## the gas-phase dissociative electron attachment e⁻ + ScCl3(NMe3) → ScCl2(NMe3)⁻ + Cl
PBE0-D3(BJ)//ωB97X-D3(BJ) results
remark: not checked against measurements; a ground state's spin is unsure
0 K thermochemical limit for the reaction: 5.10 eV

## a free-standing (001) film of 6 cation layers cut from polar orthorhombic (Pca21) ZrO2, polar axis c, 1×2 cell, with 2 × (OH⁻ added on the positive face and H⁺ added on the negative face), doped with 2 In for Zr and 1 O vacancy per 53 Å² cell, dopants in the middle layers
PBEsol on r2SCAN+rVV10 geometries results
remark: not checked against measurements; includes a rearrangement of a face
In solution energy with bixbyite In2O3 as the In source and monoclinic ZrO2 as the sink: 0.202 eV per In

## Ru at the Σ13 (320)[001] symmetric tilt grain boundary in fcc Cu, one solute atom per 0.69 nm²
RPBE results
remark: only its sign in r2SCAN was checked against measurements
ΔW_sep per solute atom (Rice-Wang), as-cleaved solute site, negative for embrittlement: 0.92 eV

## gas-phase abstraction by CH3 from Rh(N,N'-dimethylacetamidinate)(CO)2, giving Rh(CH3NC(CH3)NCH2)(CO)2 + CH4, Me-amd: N,N'-dimethylacetamidinate
PW6B95-D3(BJ)//ωB97X-D3(BJ) results
remark: the same calculation in ωB97M-V missed its lab check on activation energies
enthalpy barrier at 298 K with respect to the free reactants on the doublet potential energy surface: 18.7 kJ mol⁻¹

## Q³ α-cristobalite SiO2(101) surface (4.9 SiOH nm⁻²), band of the skeletal bend at C bonded to O and Ru (mixed with the skeletal bend at Ru bonded to seven C and O; the 3rd highest in wavenumber of 3 such; one mode per cell) at the reacting site after the step O-H* + RuCpEt(CO)2 → O-Ru(C5H5)(CO)2* + C2H6, in-plane cell area of 1.6 nm²
rev-vdW-DF2 results
remark: such values missed their lab check in r2SCAN+rVV10; the product may have lower forms
wave number (harmonic): 435 cm⁻¹

## CH2C(CH2)N* on Al/Cu-terminated η2-CuAl(001), Miller indices in the b < c < a setting
rev-vdW-DF2 results
remark: this method missed its lab check
formation energy relative to CH4(g), NH3(g) and H2(g): 2.15 eV

## amorphous In-Ga-Zn oxide (In:Ga:Zn = 1:1:4), Ga atom (bonded to 4 O; 3.24 Å from the defect) at an O vacancy holding two H (charge 0; as two H on metals; the missing O was bonded to 1 In, 1 Ga and 2 Zn; nearest metals Ga at 1.8 Å, Zn at 2.1 Å, In at 2.4 Å, Zn at 2.6 Å and Ga at 3.3 Å)
r2SCAN meta-GGA results
remark: such values missed their lab check; a learned potential made the glass
⁷¹Ga C_Q: -13.4 MHz
EFG tensor asymmetry: 0.68

## a-InGaO (In:Ga = 2:1), O atom (bonded to 4 In; 3.75 Å from the defect) at two interstitial H from a split H2 (charge 0; as one H on metal and a hydroxyl; the metals nearest to either H are In at 1.7 Å, Ga at 2.5 Å, In at 2.7 Å, In at 2.8 Å and In at 3.0 Å)
LAK on r2SCAN geometries results
remark: such values missed their lab check; a learned potential made the glass
electric quadrupole coupling constant C_Q of the O-17 nucleus: -2.70 MHz

## aqueous H3PO4 cleavage of the Si-O bond of SiF2-O in a SiF2O(SiH2O)3 ring cluster for SiO2, associative attack at 1 molar etchant, with 3 more water molecules included explicitly
ωB97M-V/SMD//B3LYP-D4 results
remark: this method missed its lab check
gas-phase electronic energy component of the Gibbs free energy of activation at 25 °C: -87.6 kJ mol⁻¹
implicit solvation term in ΔG‡ (25 °C): 71.1 kJ mol⁻¹
zero-point energy contribution to the Gibbs free energy of activation at 25 °C: 9.4 kJ mol⁻¹
ΔH‡_thermal (25 °C, excl. ZPE): -3.6 kJ mol⁻¹
−TΔS contribution to ΔG‡ at 25 °C: 68.9 kJ mol⁻¹

## Sn-doped InP (F-43m, 6.1×10²⁰ cm⁻³, 3.12% of P sites substituted), periodically arranged neutral impurities, cell dimensions from r2SCAN+rVV10 for the undoped crystal, no spin-orbit interaction
r2SCAN meta-GGA results
remark: not checked against measurements; its carriers are neither clearly free nor bound; the valence band edge is ill-defined
calculated mean height above the valence band edge of the minority-spin impurity band in the forbidden gap: 0.14 eV
calculated bottom of the in-gap minority-spin impurity band, measured from the valence band maximum: 0.00 eV
calculated top of the minority-spin in-gap impurity band relative to the VBM: 0.31 eV
electron filling of the in-gap impurity band (minority spin): 71 %
percentage tin character of the dopant-induced in-gap band in the minority spin channel: 22 %
contribution of the atoms neighboring Sn to the minority-spin in-gap impurity band: 18 %

## MoSi2 (I4/mmm, tetragonal), niobium diffusing by the vacancy mechanism, Mo sublattice, paired with V_Mo, rich limits at the elemental references or the onset of spontaneous vacancy formation, other compounds not considered
RPBE on r2SCAN geometries results
remark: the same calculation in r2SCAN missed its lab check; may not be converged with the cell's size; a structure wasn't relaxed in its final electronic state; an upper bound; diffusion in real samples may be far faster
Ea for diffusion, equilibrium cv, Mo-rich: 9.42 eV
Ea for diffusion, equilibrium cv, Si-rich: 8.03 eV

## Ge-I, lithium substitutional (LiGe), relaxed off-site Li, interstitial–vacancy-like configuration, defect charge -3
PBEsol (partly with r2SCAN force constants) + T-matrix results
remark: not checked against measurements; rough, as its electronic state depends on the k-points; the host's gap nearly or wholly closes in this functional; rough, as a distortion around the defect is nearly unstable; the force constants are rough; sensitive to a small gap between the defect's levels
minimum resonant phonon-scattering frequency, sharp or broad, from the phase shifts δ(ω): 1.3 THz

## bare tetragonal SrTiO3(001), TiO2-ended, recoil ejection of Sr from the surface, 1.21 nm² slab at 0 K, Sr launched at 21.69 eV along the outward normal from 1.85 Å below the top atom, 12 bonds to substrate O, single run
r2SCAN molecular dynamics results
E⊥(Sr) at t = 61.48 fs: 13.59 eV
E⊥(Sr) at t = 69.83 fs: 12.37 eV
E⊥(Sr) at t = 80.58 fs: 10.10 eV
E⊥(Sr) at t = 90.57 fs: 7.88 eV
E⊥(Sr) at t = 104.59 fs: 5.39 eV
E⊥(Sr) at t = 121.5 fs: 3.66 eV

## the gas-phase oxidative addition Rh(hfac)(CO)2 + SiH2Cl2 → RhH(SiHCl2)(hfac)(CO)2, hfac: hexafluoroacetylacetonate
transition-state theory with Eckart tunneling on r2SCAN-D4//ωB97X-D3(BJ) results
remark: the same calculation in ωB97M-V missed its lab check on rates; may be far slower at low pressure
log10 of the high-pressure-limit rate constant (cm³ molecule⁻¹ s⁻¹) at 100 °C: -20.9
log10 of the high-pressure-limit rate constant (cm³ molecule⁻¹ s⁻¹) at 200 °C: -19.8
log10 of the high-pressure-limit rate constant (cm³ molecule⁻¹ s⁻¹) at 300 °C: -19.0
log10 of the high-pressure-limit rate constant (cm³ molecule⁻¹ s⁻¹) at 400 °C: -18.4

## a-InZnO (In:Zn = 1:2), O atom (bonded to 2 In and 2 Zn; to 1 In and 2 Zn without the defect; 3.96 Å from the defect) at an O vacancy (charge +2; the missing O was bonded to 1 In and 3 Zn; nearest metals Zn at 2.0 Å, Zn at 2.1 Å, Zn at 2.5 Å, In at 2.8 Å and In at 2.9 Å)
r2SCAN meta-GGA results
remark: not checked against measurements; a learned potential made the glass; includes a lasting rearrangement of the glass; without the cell's charged background, about 0.2 eV higher per unit of positive charge; with the core hole its sign may differ
initial-state O 1s core-level binding energy shift relative to the O average in the defect-free film: -0.01 eV
initial-state oxygen 1s core-electron binding energy minus that of the same atom without the defect: 0.36 eV

## TiN(111) with one monolayer of O continuing the lattice at the next N sites, every third O carrying H, band of the bend of OH bonded to three Ti (2 modes per cell) at the reacting site before the step O-H* + SiMe3(NMe2) → O-SiMe3* + HNMe2, in-plane cell area of 0.9 nm²
r2SCAN+rVV10 results
remark: not checked against measurements; an idealized termination
integrated IR absorption intensity per cell, polarised along the surface normal: 0.0 km/mol

## zircon (ZrSiO4), aluminum-on-silicon substitution next to a phosphorus-on-silicon substitution (AlSi–PSi), charge +1, spin 1/2, about Cs symmetry, nucleus: P with 4 O at 1.54 Å, part of the defect, 5.24 Å from the atom with the most spin
DD-PBE0 on HSE06 geometries results
N↑ − N↓ in the atom's Voronoi cell: 0.000 electrons

## the reaction TaBr5* → TaBr4* + Br* on Al-terminated Al3Ta(110) precovered with 17.2 Al per nm², 1.4 nm² cell
RPBE//rev-vdW-DF2 results
remark: the saddle has no imaginary mode on a rigid slab
transition-state energy referenced to the vapor-phase reactant: 0.40 eV
transition-state energy relative to that on the clean surface, both referenced to the gas phase: 1.13 eV

## 4H-SiC, chlorine-on-carbon substitution next to a phosphorus-on-silicon substitution (ClC–PSi), 4H polytype, charge +1, spin 1/2, on the hexagonal site of C and the hexagonal site of Si, about Cs symmetry, nucleus: P with 3 C at 1.81 Å and 3 Si at 2.47 Å, part of the defect, 4.25 Å from the atom with the most spin
PBEsol on HSE06 geometries results
remark: rough, as it's sensitive to the k-mesh; the isotropic part lacks core polarization; in a test radical the isotropic part was over 25% off the all-electron value
³¹P Fermi contact hyperfine constant: 10.2 MHz
dipolar ³¹P hyperfine coupling T (A∥ = A_iso + 2T): 0.11 MHz

## the reaction SiH3CH3* → SiH2CH3* + H* on Si-terminated tetragonal WSi2(112) precovered with 8.0 Cl per nm², 1.24 nm² cell
r2SCAN+rVV10//rev-vdW-DF2 results
remark: the same calculation in rev-vdW-DF2 missed its lab check on clean surfaces' barriers; the layer has a lower arrangement that the search missed; the surface itself rearranges; counts from the reactant's rearranged layer; the top may be too high, as its layer is in a higher form than the reactant's; may include a further rebuilding of the surface; it binds differently on the clean surface
transition-state energy relative to that on the clean surface, both referenced to the gas phase: 1.52 eV

## the second transition state in the aqueous cleavage of the Si-N bond of Si(OH)3-NHSiH3 (a cluster model of silicon nitride) by F⁻, 6 further explicit waters, etchant at 1 mol/L, associative path; at this point: H transfer
B3LYP-D4/C-PCM results
r(Si–N_leaving): 1.901 Å
magnitude of the imaginary frequency ν‡: 1022 cm⁻¹

## gaseous Co(CO)(NO)(PMe3), name: carbonyl(nitrosyl)(trimethylphosphine)cobalt
binary-encounter-Bethe (BEB) theory on G0W0 levels//ωB97X-D3(BJ) results
remark: not checked against measurements; spin-contaminated
σ_max (total electron-impact ionization): 23.8 Å²
energy of the electron-impact ionisation cross-section maximum: 84 eV

## θ-TaN(0001), with a full layer of NH in the places of the next N, band of the bend of NH bonded to three Ta (the highest in wavenumber of 3 such; 3 modes per cell), in-plane cell area of 0.9 nm²
rev-vdW-DF2 results
remark: not checked against measurements; an idealized termination
integrated IR absorption intensity per cell, polarised along the surface normal: 0.0 km/mol

## clean (110) surface of niobium, Mo atom (in Cl4Mo; bonded to 4 Cl, and to 4 Nb of the surface) of the adsorbed product of the step MoCl5 → MoCl4* + Cl*, adsorption density 0.81 nm⁻²
RPBE ΔSCF on r2SCAN+rVV10 geometries results
remark: its lab check passed, but had no case like this; its calibration, in a metal, may not carry over; the product may have lower forms; less sure for a transition metal in a compound
EB(Mo 3d5/2) (EF = 0, calibrated to one experimental line): 227.43 eV